{"formula": "Pr-doped m-Hf0.5Zr0.5O2 (P21/c), 6.25 cat% Pr, with 1.56% compensating O vacancies", "case": "zero pressure, one Hf15Zr15Pr2O63 SQS", "xc": "r2SCAN+rVV10", "mean Born charge of praseodymium [e]": 4.11, "mean Born charge of hafnium [e]": 5.18, "mean Born charge of zirconium [e]": 5.20, "mean Born charge of oxygen [e]": -2.60}